DFT results

Calculations on TlBi3O4Br2 (space group Amm2) with r2SCAN yield a mass per unit volume of 8.21 g/cm³, an energy above the convex hull of competing phases of 9 meV atom⁻¹ and a cohesive energy of the solid of 3.52 eV atom⁻¹. With r2SCAN, we obtain for Cd2Zn (space group Fm-3m) a mass per unit volume of 7.50 g/cm³, an energy above the convex hull of competing phases of 64 meV atom⁻¹, a cohesive energy of the solid of 1.14 eV atom⁻¹ and a density of states at the Fermi level of 0.34 per eV per atom. Calculations on KNa2ErI6 (space group C2) with r²SCAN+rVV10 yield a mass per unit volume of 4.28 g/cm³ and an energy above the convex hull of competing phases of 25 meV atom⁻¹. With r2SCAN, we obtain for HfNiSi (space group Pnma) a mass per unit volume of 10.20 g/cm³, an energy above the convex hull of competing phases of -45 meV atom⁻¹, a cohesive energy of the solid of 6.16 eV atom⁻¹ and a density of states at the Fermi level of 0.12 per eV per atom.